DFT results

Q: What does G0W0 with spin-orbit coupling give for BaZrO3 (Imma)?
A: The computed energy gap is 5.22 eV.
Experimentally, BaZrO3 (cubic perovskite, Pm-3m) has a band gap of 5.33 eV.

Q: What does HSE06 give for Rb2GeBr4 (I4/mmm)?
A: The computed energy gap is 1.55 eV.

Q: What does HSE06 give for Pb2MgTeO6 (Fm-3m)?
A: The computed energy gap is 4.22 eV.

Task: estimate the HSE06 result for AuCs₂Cl₄ (Cmmm).
Answer: computed energy gap 0.94 eV

Task: estimate the r²SCAN result for ordered Na₁.₇₅Li₀.₂₅O (R3m).
Answer: computed energy gap 2.65 eV

Q: What does HSE06 give for PaKO₃ (Pm3̄m)?
A: The computed energy gap is 5.02 eV.

Task: estimate the r2SCANh result for Cs3CuPdS4 (Cmc21).
Answer: computed energy gap 1.18 eV

Task: estimate the HSE06 result for HfLi₄Te₂I₄ (P2/m).
Answer: computed energy gap 1.50 eV

Task: estimate the HSE06 result for BeZnCaN₂ (Fmmm).
Answer: computed energy gap 3.06 eV

Q: What does r2SCAN+rVV10 give for NaAu3S2 (P-3m1)?
A: The computed energy gap is 1.18 eV.

Task: estimate the GW (G0W0@r2SCAN) result for NaCaLuH6 (P-6).
Answer: computed energy gap 5.26 eV

Task: estimate the LDA result for NaAuBi (P-6m2).
Answer: computed energy gap 0.00 eV

Q: What does r2SCAN+D4 give for As₃PS₆ (P1)?
A: The computed energy gap is 1.72 eV.

Task: estimate the HSE06 result for CoFeP₅S (C2/m).
Answer: computed energy gap 0.29 eV

Task: estimate the HSE06 result for Ba3TiO5 (I4/mcm).
Answer: computed energy gap 4.13 eV

Task: estimate the HSE06 result for LaO₃H₃ (C2/m).
Answer: computed energy gap 5.09 eV